peroxide O-O bond arising from self-trapping of holes (net charge +2) in amorphous In-Ga-Zn-O with [In]:[Ga]:[Zn] = 2:1:1, charge +2, as a peroxide ion, with O bonded to Zn at 2.08 Å, In at 2.25 Å, and O bonded to In at 2.20 Å, In at 2.26 Å | DFT-r2SCAN (remark: a learned potential made the glass; the holes would rather be in the valence band) | r(O–O): 1.498 angstrom | highest defect-mode frequency in the harmonic, fixed-host approximation: 809 cm⁻¹ | mean Bader atomic charge Q_B of the specified O atoms: -0.70 e
(O₂)_i in a-GaZnO (Ga:Zn = 2:1), charge -1, as a superoxide ion, with O bonded to Zn at 2.26 Å, and O bonded to Ga at 2.13 Å, Zn at 2.28 Å | DFT-r2SCAN (remark: a learned potential made the glass) | r(O–O): 1.322 angstrom | highest defect-mode frequency in the harmonic, fixed-host approximation: 1193 cm⁻¹ | mean Bader atomic charge Q_B of the specified O atoms: -0.39 e
interstitial O in amorphous In-Zn-O with an In/Zn atomic ratio of 2/1, charge 0, as a peroxide ion, with O bonded to Zn at 2.08 Å, In at 2.18 Å, In at 2.44 Å, and O bonded to In at 2.26 Å, In at 2.27 Å | DFT-r2SCAN (remark: a learned potential made the glass) | r(O–O): 1.502 angstrom | highest defect-mode frequency in the harmonic, fixed-host approximation: 853 cm⁻¹ | mean Bader atomic charge Q_B of the specified O atoms: -0.73 e
an interstitial O2 molecule in amorphous InGaZnO4 of low density (5.53 g/cm³), charge -1, as a superoxide ion, with O bonded to no metal, and O bonded to Zn at 2.08 Å, In at 2.25 Å | DFT-r2SCAN (remark: a learned potential made the glass) | r(O–O): 1.326 angstrom | highest defect-mode frequency in the harmonic, fixed-host approximation: 1160 cm⁻¹ | mean Bader atomic charge Q_B of the specified O atoms: -0.38 e
self-trapped holes (peroxide, charge state +2) in amorphous In-Ga-O (In:Ga = 1:1), charge +2, as a peroxide ion, with O bonded to In at 2.23 Å, In at 2.24 Å, and O bonded to In at 2.26 Å, In at 2.40 Å | DFT-r2SCAN (remark: a learned potential made the glass) | r(O–O): 1.491 angstrom | highest defect-mode frequency in the harmonic, fixed-host approximation: 846 cm⁻¹ | mean Bader atomic charge Q_B of the specified O atoms: -0.70 e
(O₂)_i in a-InGaO (In:Ga = 2:1), charge -2, as a peroxide ion, with O bonded to Ga at 2.19 Å, In at 2.23 Å, In at 2.27 Å, and O bonded to In at 2.18 Å, In at 2.20 Å | DFT-r2SCAN (remark: a learned potential made the glass) | r(O–O): 1.459 angstrom | highest defect-mode frequency in the harmonic, fixed-host approximation: 913 cm⁻¹ | mean Bader atomic charge Q_B of the specified O atoms: -0.71 e
interstitial O₂ in amorphous InGaZnO_x (In:Ga:Zn = 1:1:2), defect charge 0, O₂ in the triplet state, with no O–metal bonding | DFT-r2SCAN (remark: a learned potential made the glass) | r(O–O): 1.209 angstrom | highest defect-mode frequency in the harmonic, fixed-host approximation: 1558 cm⁻¹ | mean Bader atomic charge Q_B of the specified O atoms: -0.04 e
an interstitial O2 molecule in amorphous In-Zn oxide (In:Zn = 1:3), charge 0, as a triplet O2 molecule, with O bonded to Zn at 2.23 Å, and O bonded to In at 2.48 Å | DFT-r2SCAN (remark: a learned potential made the glass) | r(O–O): 1.232 angstrom | highest defect-mode frequency in the harmonic, fixed-host approximation: 1361 cm⁻¹ | mean Bader atomic charge Q_B of the specified O atoms: -0.15 e
an interstitial O2 molecule in amorphous In-Ga-Zn oxide (In:Ga:Zn = 2:1:2), charge 0, as a triplet O2 molecule, with O bonded to In at 2.57 Å, and O bonded to no metal | DFT-r2SCAN (remark: a learned potential made the glass) | r(O–O): 1.219 angstrom | highest defect-mode frequency in the harmonic, fixed-host approximation: 1461 cm⁻¹ | mean Bader atomic charge Q_B of the specified O atoms: -0.11 e
interstitial O₂ in amorphous InGaZnO_x (In:Ga:Zn = 2:3:1), charge -2, as a peroxide ion, with O bonded to Ga at 1.96 Å, In at 2.22 Å, and O bonded to Ga at 1.98 Å, Ga at 2.03 Å | DFT-r2SCAN (remark: a learned potential made the glass) | r(O–O): 1.471 angstrom | highest defect-mode frequency in the harmonic, fixed-host approximation: 886 cm⁻¹ | mean Bader atomic charge Q_B of the specified O atoms: -0.71 e
interstitial O in amorphous In-Zn-O with an In/Zn atomic ratio of 1/5, charge 0, as a peroxide ion, with O bonded to Zn at 1.99 Å, In at 2.21 Å, and O bonded to Zn at 2.03 Å, In at 2.20 Å, In at 2.47 Å | DFT-r2SCAN (remark: a learned potential made the glass) | r(O–O): 1.485 angstrom | highest defect-mode frequency in the harmonic, fixed-host approximation: 867 cm⁻¹ | mean Bader atomic charge Q_B of the specified O atoms: -0.71 e
molecular O₂ interstitial defect in a-In₂O₃, defect charge 0, O₂ in the triplet state, with no O–metal bonding | DFT-r2SCAN (remark: a learned potential made the glass) | r(O–O): 1.222 angstrom | highest defect-mode frequency in the harmonic, fixed-host approximation: 1428 cm⁻¹ | mean Bader atomic charge Q_B of the specified O atoms: -0.11 e
interstitial O₂ in amorphous InGaZnO_x (In:Ga:Zn = 1:2:1), charge -2, as a peroxide ion, with O bonded to Ga at 2.11 Å, Zn at 2.30 Å, In at 2.37 Å, and O bonded to Ga at 2.03 Å, In at 2.26 Å | DFT-r2SCAN (remark: a learned potential made the glass) | r(O–O): 1.475 angstrom | highest defect-mode frequency in the harmonic, fixed-host approximation: 860 cm⁻¹ | mean Bader atomic charge Q_B of the specified O atoms: -0.72 e
peroxide O-O bond arising from self-trapping of holes (net charge +2) in amorphous In-Ga-Zn-O with [In]:[Ga]:[Zn] = 2:1:3, charge +2, as a peroxide ion, with O bonded to Zn at 2.04 Å, Zn at 2.09 Å, Ga at 2.18 Å, and O bonded to Zn at 1.94 Å, Zn at 1.98 Å | DFT-r2SCAN (remark: a learned potential made the glass; the holes would rather be in the valence band) | r(O–O): 1.502 angstrom | highest defect-mode frequency in the harmonic, fixed-host approximation: 814 cm⁻¹ | mean Bader atomic charge Q_B of the specified O atoms: -0.70 e
interstitial O₂ in amorphous InGaZnO_x (In:Ga:Zn = 1:3:6), charge -2, as a peroxide ion, with O bonded to Zn at 1.92 Å, Ga at 1.93 Å, and O bonded to Zn at 1.98 Å, In at 2.27 Å | DFT-r2SCAN (remark: a learned potential made the glass) | r(O–O): 1.469 angstrom | highest defect-mode frequency in the harmonic, fixed-host approximation: 905 cm⁻¹ | mean Bader atomic charge Q_B of the specified O atoms: -0.71 e
self-trapped holes (peroxide, charge state +2) in amorphous Ga-Zn-O (Ga:Zn = 1:5), charge +2, as a peroxide ion, with O bonded to Zn at 2.07 Å, Zn at 2.11 Å, Zn at 2.14 Å, and O bonded to Zn at 2.00 Å, Zn at 2.12 Å | DFT-r2SCAN (remark: a learned potential made the glass; the holes would rather be in the valence band) | r(O–O): 1.517 angstrom | highest defect-mode frequency in the harmonic, fixed-host approximation: 773 cm⁻¹ | mean Bader atomic charge Q_B of the specified O atoms: -0.70 e